Task: estimate the r2SCAN+U result for Ac4Al3VO12 (Im-3m).
Answer: average electron effective mass 20.00 m0

Q: What does DFT-r2SCAN give for NaCuSe (P4/nmm)?
A: The average electron effective mass is 0.13 m0.

Task: estimate the r2SCAN+rVV10 result for C$_{6}$H$_{6}$N$_{4}$O$_{3}$Pb (P-1).
Answer: average electron effective mass 8.90 m0

Q: What does DFT-r2SCAN give for Cs$_{3}$IrH$_{6}$ (Fm-3m)?
A: The average electron effective mass is 0.60 m0.

Task: estimate the r2SCAN+rVV10 result for RbCeTe$_{2}$ (R-3m).
Answer: average electron effective mass 18.00 m0

Task: estimate the DFT-r2SCAN result for NaEu(SO4)2 (P21/m).
Answer: average electron effective mass 26.00 m0

Task: estimate the r2SCAN+U result for CoPdF6 (R-3).
Answer: average electron effective mass 3.90 m0

Q: What does r2SCAN+rVV10 give for CsCaYBr$_{6}$ (P-31c)?
A: The average electron effective mass is 8.10 m0.

Q: What does r2SCAN+U give for RbNa$_{2}$Mn$_{3}$(P$_{2}$O$_{7}$)$_{2}$Cl (C2/c)?
A: The average electron effective mass is 0.49 m0.

Q: What does r2SCAN+rVV10 give for Sn$_{2}$P$_{2}$S$_{6}$ (C2/m)?
A: The average electron effective mass is 0.48 m0.

Q: What does DFT-r2SCAN give for NaTa(AsO$_{4}$)$_{2}$ (C2/m)?
A: The average electron effective mass is 1.00 m0.

Task: estimate the r2SCAN+rVV10 result for CsKEu2Bi2 (P4mm).
Answer: average electron effective mass 0.75 m0

Q: What does DFT-r2SCAN give for Mg$_{3}$Nb$_{2}$O$_{8}$ (C2/m)?
A: The average electron effective mass is 4.30 m0.

Task: estimate the r2SCAN+rVV10 result for Tl$_{3}$OF (P2$_{1}$/m).
Answer: average electron effective mass 0.45 m0

Task: estimate the r2SCAN+rVV10 result for C$_{12}$H$_{16}$N$_{2}$O$_{3}$ (P-1).
Answer: average electron effective mass 2.70 m0

Task: estimate the DFT-r2SCAN result for SrPtOsO6 (P312).
Answer: average electron effective mass 3.20 m0

Q: What does r2SCAN+rVV10 give for Na$_{2}$CeAcS$_{4}$ (P2/m)?
A: The average electron effective mass is 9.90 m0.

Q: What does r2SCAN+rVV10 give for Rb$_{2}$SiS$_{3}$ (C2/m)?
A: The average electron effective mass is 0.99 m0.

Q: What does DFT-r2SCAN give for Na$_{4}$MoO$_{5}$ (I4)?
A: The average electron effective mass is 11.00 m0.

Q: What does DFT-r2SCAN give for Na$_{4}$SeO$_{5}$ (I4)?
A: The average electron effective mass is 0.59 m0.

Task: estimate the r2SCAN+rVV10 result for RbTaBr$_{6}$ (F-43m).
Answer: average electron effective mass 1.40 m0

Q: What does DFT-r2SCAN give for KLi3Cu4F12 (C2/m)?
A: The average electron effective mass is 9.10 m0.

Task: estimate the r2SCAN+rVV10 result for Y$_{4}$OsBr$_{4}$ (C2/c).
Answer: average electron effective mass 3.00 m0

Task: estimate the r2SCAN+rVV10 result for MoTeSe (P-6m2).
Answer: average electron effective mass 0.71 m0